Computed values

Formula & System & Theory & Remark & Thermodynamic transition level ε(+2/+1) relative to the valence band maximum of amorphous InGaZnO4 [eV] \\
\hline
C on O's site with added H near the interface of amorphous SiO2 on amorphous InGaZnO4 (model 2) & at a depth of 1.7 Å in amorphous SiO2 from interface 1 & HSE06 & one site in one model; a metastable level; the passivant doesn't stay bonded at the defect; its depth differs with its charge; this method missed its lab check & 1.06 \\